* AuSnSb (Pbca), (001) surface, 19.7 Å film: DFT (r2SCAN) avg. NN distance rNN 2.717 angstrom, separation of the film's two opposite outermost atomic planes 17.82 angstrom, minimum distance between any two atoms 2.700 angstrom
* MgPb4S4Se (Imm2), (100) surface, 8.1 Å film: DFT-PBEsol calculated E_gap 1.33 eV
* TiV5W6 (Immm), (001) surface, 13.0 Å film: hybrid DFT (HSE06) electronic DOS in a window of about ±0.2 eV centered on the Fermi energy 0.793 states/eV per atom
* AcCN2F (P21/m), (010) surface, 12.3 Å film: hybrid DFT (HSE06) ionization potential (IP) 5.28 eV
* orthorhombic intermetallic CaMg2Rh (No. 62): DFT (r2SCAN) lattice constant a 7.863 angstrom, b 7.800 angstrom, c-axis length 5.689 angstrom, calculated density 3.647 g/cm³, avg. NN distance rNN 2.773 angstrom, minimum distance between any two atoms 2.718 angstrom
* trigonal indium aluminum nitride In5AlN6 (No. 156): PBEsol0 calculated width of the largest electronic gap close to EF 1.479 eV, calculated ε(lowest unoccupied) − ε(highest occupied) 1.479 eV
* tetragonal Sc4SiPS2(100) (No. 119), 13.1 Å film: HISS (remark: doubtful) electron work function 3.37 eV
* monoclinic cadmium zinc telluride Cd3ZnTe4 (No. 6): DFT (r2SCAN) lattice constant a 7.479 angstrom, b 4.540 angstrom, c-axis length 7.895 angstrom
* tetragonal intermetallic TiPdNiAu(100) (No. 119), 11.5 Å film: DFT (r2SCAN) electronic DOS in a window of about ±0.2 eV centered on the Fermi energy 0.643 states/eV per atom
* orthorhombic SnSi3CGe3 (No. 25): DFT-PBEsol electronic DOS in a window of about ±0.4 eV centered on the Fermi energy 0.201 states/eV per atom
* K2MnH6 (Fm-3m), Re substituting for Mn, 1 in 4: PBEsol+DMFT long-time d-shell moment in the paramagnet (maximum over sites) 3.281 Bohr magnetons, max. instantaneous d moment 3.446 Bohr magnetons
* orthorhombic Ga5In3P2Sb6 (No. 25): DFT (r2SCAN) lattice constant a 4.314 angstrom, b 4.329 angstrom, c-axis length 24.62 angstrom
* tetragonal zirconium titanium nitride Zr3TiN4 (No. 139), neutral interstitial hydrogen atom, 32-atom cell: WC electronic DOS in a window of about ±0.4 eV centered on the Fermi energy 0.379 states/eV per atom
* tetragonal intermetallic ZrPd14Bi (No. 123), neutral palladium monovacancy (site 5 of 5), 32-atom cell, from the pure elements: SOGGA (remark: doubtful: it includes the strain energy of another functional's geometry) formation energy E_f 1.74 eV
* WRuNi2 (P4/mmm), Ir substituting for Ru, 1 in 8: N12 electronic DOS in a window of about ±0.4 eV centered on the Fermi energy 0.749 states/eV per atom
* monoclinic intermetallic Y3Au4Ga2(010) (No. 12), 4.5 Å film: hybrid DFT (HSE06) electron work function 3.94 eV